First-principles data

1. VCoCu [I4mm]: MACE-MPA-0 (machine-learned potential) lowest optical phonon at the zone centre (negative if imaginary) 160.5 cm⁻¹
2. Al3InN4 [P-43m, cubic], Va_In[0] center, supercell size: 32 atoms: DFT-PBE net spin moment of the cell 3 μB, largest spin moment on one atom 0.470 μB